DFT results

Within DFT (r2SCAN), an ultrathin sheet of PbO (uniaxial strain ε$_{yy}$ = -2.4%, y in-plane and ⊥ shortest lattice vector) is found to have a hole mass (harmonic mean over directions) of 1.567 m_e, an energy relative to the unstrained cell of 1.497 meV/atom and a uniaxial stress, positive in tension of -0.463 N/m.
Ga3AlAs4 (space group P-4m2) (-1% biaxial strain in the (001) plane) was studied in DFT (PBE), where its volume equals 23 Å³ per atom.
Y3Cr6Si2 (space group I-42m) was studied in DFT (PBE), where its volume equals 18 Å³ per atom.
4H-SiC (+2% biaxial strain in (11$\bar{2}$0), no Poisson relaxation) was studied in PBE0@PBE, where its calculated smallest direct gap equals 4.899 eV. When unstrained SiC (3C, F-43m) is measured, the smallest direct gap is 6.0 eV (298 K).
orthorhombic ordered Ge$_{1.5}$Si$_{1.5}$C (space group No. 25) (+2.4% biaxial strain parallel to (001)) was studied in DFT (PBEsol), where its density of states within about 0.4 eV of the Fermi level equals 0.137 states/eV per atom and its mean in-plane stress, positive in tension equals 4.140 GPa.
Within SevenNet-0+D3(BJ) (machine-learned potential), MgSiNSb (space group P3m1) (remark: doubtful: it relaxed to a cell whose proportions differ from the given one's by over 8%) is found to have a bulk modulus of 69 GPa.
Within DFT (PBE), orthorhombic V$_{2}$S$_{5}$ (space group No. 65) (starting from the P2/m structure) is found to have a density of states within about 0.2 eV of the Fermi level of 0.517 states/eV per atom, a spin polarisation near the Fermi level of 14.55 %, a largest spin moment on one atom of 0.635 μB and an energy relative to the Cmmm structure of 0.00 meV/atom.
Within DFT (PBEsol), cubic SrTiO$_{3}$ (space group No. 221) (remark: doubtful) is found to have a hole mass (harmonic mean over directions) of 1.114 m_e.